CuSi4O8N2Cl (P2_1/m) by r²SCAN+rVV10 → formation energy -2.30 eV/atom
promethium aluminum germanide PmAl2Ge2 (P-3m1) by DFT-PBEsol → formation energy -0.47 eV/atom
Zr4AsP3 (P-6m2) by DFT-r2SCAN → formation energy -1.53 eV/atom
Bi8SiF6 (P422) by DFT-r2SCAN → formation energy -1.53 eV/atom
GaSbTe (Pnma) by rev-vdW-DF2 → formation energy -0.18 eV/atom
Ca2AuN (Cmcm) by DFT-r2SCAN → formation energy -0.93 eV/atom
RhIr2 intermetallic (Pnma) by DFT-HSE06 → formation energy -0.02 eV/atom
Ca2Hg11Pb5 intermetallic (P-62m) by DFT-r2SCAN → formation energy -0.14 eV/atom
Zn3SiAs2Se2 (P-4m2) by r²SCAN+rVV10 → formation energy -0.52 eV/atom
GeSi2As3 (Cm) by r²SCAN+rVV10 → formation energy -0.08 eV/atom
AgZn2Al intermetallic (Pmm2) by DFT-r2SCAN → formation energy 0.01 eV/atom
potassium uranium sulfide KUS3 (Pnma) by DFT-r2SCAN → formation energy -1.64 eV/atom
HfTa3O6 (R-3) by DFT-r2SCAN → formation energy -2.88 eV/atom
AgNbS2 (R3m) by r²SCAN+rVV10 → formation energy -0.93 eV/atom
La2Nd2O5 (C2/m) by DFT-r2SCAN → formation energy -3.24 eV/atom
CoGa2S4 (I-4) by DFT-r2SCAN → formation energy -0.74 eV/atom
In4Bi3Sb (P-43m) by r²SCAN+rVV10 → formation energy -0.08 eV/atom
Pt2IrTeSe5 (Pm) by DFT-r2SCAN → formation energy -0.40 eV/atom
strontium tin antimonide SrSnSb2 (I-42d) by DFT-r2SCAN → formation energy -0.47 eV/atom
ScSbS3 (Pnma) by r²SCAN+rVV10 → formation energy -1.23 eV/atom
Rb6BaSnNb6O21 (R3) by DFT-PBEsol → formation energy -2.50 eV/atom
iron palladium arsenide FePdAs (P2_1/m) by DFT-r2SCAN → formation energy -0.19 eV/atom
calcium palladium vanadium oxide Ca2PdV2O8 (P-1) by DFT-r2SCAN → formation energy -2.64 eV/atom
YCdSbTe (P3m1) by DFT-HSE06 → formation energy -0.94 eV/atom